We ran r²SCAN on aluminum-site hafnium in corundum (Al2O3) (neutral charge state with 1 unpaired electron) and found that its smallest eigenvalue of the on-site force-constant matrix of Hf is 18.2 eV/Å², its on-site IFC of Hf (intermediate axis) is 32.9 eV/Å² and its maximum principal value of the onsite force-constant tensor Φ_ii of the hafnium atom is 32.9 eV/Å².

When the reaction RuCpEt(CO)2 → Ru(C5H5)(CO)2* + Et* (RuCpEt(CO)2 = dicarbonyl(cyclopentadienyl)(ethyl)ruthenium) on hydroxylated m-ZrO2(-111) with 4.5 × 10¹⁴ bridging OH/cm² (simulation cell cross-section 1.33 nm²) is calculated with optB88-vdW//r2SCAN+rVV10 (remark: r2SCAN+rVV10 missed its lab check on barriers; a higher saddle may lie on the way; a lower path may exist; the saddle covers only part of the step), the energy barrier with respect to the adsorbed state is 1.91 eV and the saddle-point energy relative to the isolated reactants is 0.96 eV.

We ran r²SCAN on β-Ga2O3 (C2/m) with Ti on 2.5% of the Ga sites (9.5×10²⁰ cm⁻³) (periodic array of neutral dopants, site beside 6 O, at the undoped r2SCAN lattice) (remark: not checked against measurements) and found that its mean lattice strain Δa/a on cell relaxation is 0.124 %, its lattice strain along a if the cell were freed is 0.066 %, its lattice strain along b if the cell were freed is 0.204 %, its lattice strain normal to a and b if the cell were freed is 0.102 %, its dopant-induced linear strain normalized to dopant density is 1.30 Å³ and its theoretical lattice-strain component of ΔE_g upon doping is -0.029 eV.

We ran scalar-relativistic CCSD(T) on an isolated system of one neutral fluorine atom and one neutral selenium atom (lowest state found, E(AB) − E(A) − E(B)) (remark: not checked against measurements) and found that its interatomic potential at 0.15 Å is 10195.5 eV, its interatomic potential at 0.2 Å is 5876.9 eV, its interatomic potential at 0.25 Å is 3778.1 eV, its interatomic potential at 0.3 Å is 2491.2 eV, its interatomic potential at 0.35 Å is 1689.1 eV and its interatomic potential at 0.4 Å is 1180.4 eV.

When the reaction [C4H4N]* + Ru(EtCp)2 → EtCp* + [C4H4N]Ru(EtCp)* (Ru(EtCp)2 = bis(ethylcyclopentadienyl)ruthenium) at a full inhibitor layer of pyrrole (bound by pyrrole → C4H4N* + ½ H2; 3.9 per nm²) on bare TiN(100) (1.78 nm² cell) is calculated with optB88-vdW//r2SCAN+rVV10 (remark: not checked against measurements), the energy of the adsorbed products relative to the separated reactants is 1.29 eV.

When a Zn atom (bonded to 4 O at 1.95 to 2.13 Å) in a-In–Ga–Zn–O with cation ratio In:Ga:Zn = 3:1:1 (melt-quench model no. 1, without defects) is calculated with HSE06 on r2SCAN geometries (remark: such values missed their lab check; a learned potential made the glass), the ⁶⁷Zn C_Q is 25.1 MHz.

We ran HISS on V_O + N near the interface of a-Al2O3 on a-In3GaZn2O8 (depth in a-In3GaZn2O8 = 0.4 Å, relative to interface 1) (remark: one site in one model; the glass itself may hold the carrier; the same calculation in HSE06 missed its lab check) and found that its 0/-1 CTL referenced to the VBM of amorphous In3GaZn2O8 is 2.97 eV.

When an O atom (bonded to 2 In and 1 Ga; 1.87 Å from the defect) at interstitial H (charge +1; as a hydroxyl; nearest metals In at 2.3 Å, In at 2.6 Å, Zn at 2.6 Å, In at 2.6 Å and In at 2.8 Å) in a-In–Ga–Zn–O with cation ratio In:Ga:Zn = 4:1:1 is calculated with r²SCAN (remark: not checked against measurements; a learned potential made the glass; without the cell's charged background, about 0.2 eV higher per unit of positive charge; with the core hole its sign may differ), the O 1s XPS binding energy shift (initial-state approximation) referenced to the mean of all O sites in the defect-free film is -0.18 eV and the initial-state O 1s core-level binding energy shift relative to the same atom in the defect-free structure is 0.16 eV.

We ran HSE06+rVV10 on r2SCAN+rVV10 geometries on one W atom on free-standing pristine monolayer 1H-MoSe2 (remark: the same calculation in r2SCAN+rVV10 missed its lab check; the top is a crossing of two electronic states) and found that its energy at the top of the pass-through barrier, relative to the atom far from the sheet is -1.36 eV.

When the gas-phase dissociative electron attachment e⁻ + SiH2Me → SiHMe⁻ + H is calculated with B2GP-PLYP-D3(BJ)//ωB97X-D3(BJ) (remark: not checked against measurements), the thermodynamic threshold (T = 0 K) is 2.22 eV.

We ran r2SCAN+rVV10 on Hf(NO3)4 adsorbed on a full inhibitor layer of acetic acid (bound by AcOH → C2H3O2* + ½ H2; 7.6 per nm²) on pristine Ru(0001) (simulation cell cross-section 1.57 nm²) (remark: not checked against measurements; the adsorbed precursor is ionized, so this holds only at about one per cell) and found that its E_ads of the molecule (negative = bound) is -0.84 eV.

We ran harmonic transition-state theory on r2SCAN+rVV10//rev-vdW-DF2 on the transfer of one bromine atom from adsorbed MoBr2 to the Mo/N-terminated β-Mo2N(001) surface to leave adsorbed MoBr (remark: the same calculation in rev-vdW-DF2 missed its lab check on barriers) and found that its log10 of the forward rate coefficient in s⁻¹ at 200 °C is 9.2, its log10 of the forward rate coefficient in s⁻¹ at 300 °C is 9.8, its log10 of the forward rate coefficient in s⁻¹ at 400 °C is 10.2 and its log10 k_b (s⁻¹ per site, unit coverages) at 300 °C is 10.5.

We ran DD-r2SCAN on zinc-site nickel in ZnO (most stable geometry for each charge state) (remark: not checked against measurements) and found that its Ω_rel at q = 0 is 0.0 Å³, its strain derivative of the formation energy in charge state 0 under tensile biaxial strain in the (001) plane is -18 meV/%, its rate of change of the formation energy with uniaxial-stress tensile strain along [100], q = 0, lowest value over orientations is -10 meV/% and its dE_f/dε for uniaxial stress ∥ [100] (ε > 0 in tension, q = 0, max. over orientations) is 6 meV/%.

When an In atom (bonded to 6 O; 3.27 Å from the defect) at interstitial H (charge -1; as H on metal; nearest metals In at 1.8 Å, In at 2.0 Å, In at 3.0 Å, Ga at 3.0 Å and Zn at 3.2 Å) in a-In–Ga–Zn–O with cation ratio In:Ga:Zn = 2:1:2 is calculated with r²SCAN (remark: such values missed their lab check, which had only other elements; a learned potential made the glass; usually not the lowest form at this charge), the ¹¹⁵In quadrupolar coupling constant C_Q is -155 MHz and the quadrupole asymmetry parameter η is 0.85.

We ran r2SCAN+rVV10 on the band of the Si-H stretch of SiH bonded to three Si (3 modes per cell) at the reacting site after the step Si-H* + MoO2Cl2 → Si-MoO2Cl* + HCl on Si(111):H with one H on every atop site (supercell cross-section 1.2 nm²) (remark: the product may have lower forms) and found that its harmonic vibrational frequency of the band's lowest mode is 2165 cm-1 and its position of the band's highest-lying mode in the harmonic approximation is 2174 cm-1.

We ran r²SCAN on an O atom (bonded to 1 In, 1 Ga and 1 Zn; 2.48 Å from the defect) at interstitial H (charge +1; as a hydroxyl; nearest metals Zn at 2.2 Å, Zn at 2.4 Å, Zn at 2.7 Å, In at 2.7 Å and In at 2.9 Å) in amorphous InGaZnO4 (remark: such values missed their lab check; a learned potential made the glass) and found that its ¹⁷O C_Q is 4.73 MHz and its quadrupole asymmetry parameter η is 0.29.